Calculated properties

r2SCAN predicts that a scandium dopant on a silicon site in sinoite (Si2ON2) has a nearest-neighbor Sc-O distance (charge state 0) of 1.88 Å, a scandium displacement from the lattice site in the 0 charge state of 0.42 Å, a nearest-neighbor Sc-O distance (charge state -1) of 1.92 Å, a scandium displacement from the lattice site in the -1 charge state of 0.23 Å, a nearest-neighbor Sc-N distance (charge state -3) of 2.05 Å and a scandium displacement from the lattice site in the -3 charge state of 0.49 Å.

HSE06 predicts that a scandium dopant on a tantalum site in B-Ta2O5 has a nearest-neighbor Sc-O distance (charge state 0) of 1.95 Å, a scandium displacement from the lattice site in the 0 charge state of 0.23 Å, a nearest-neighbor Sc-O distance (charge state -2) of 1.96 Å and a scandium displacement from the lattice site in the -2 charge state of 0.03 Å.

r2SCAN gives a scandium dopant on an aluminum site in α-Al2O3 (remark: this charge state isn't settled) a nearest-neighbor Sc-O distance (charge state +1) of 1.97 Å and a scandium displacement from the lattice site in the +1 charge state of 0.13 Å.

r2SCAN gives a scandium dopant on a lanthanum site in hexagonal La2O3 (#164) a nearest-neighbor Sc-O distance (charge state +2) of 2.00 Å, a scandium displacement from the lattice site in the +2 charge state of 0.43 Å, a nearest-neighbor Sc-O distance (charge state 0) of 2.02 Å, a scandium displacement from the lattice site in the 0 charge state of 0.48 Å, a nearest-neighbor Sc-O distance (charge state -1) of 2.01 Å and a scandium displacement from the lattice site in the -1 charge state of 0.47 Å.

HSE06 predicts that a scandium dopant on a magnesium site in ordered Mg0.5Zn0.5O (#26) (ordered alloy) has a nearest-neighbor Sc-O distance (charge state +1) of 1.98 Å and a scandium displacement from the lattice site in the +1 charge state of 0.04 Å.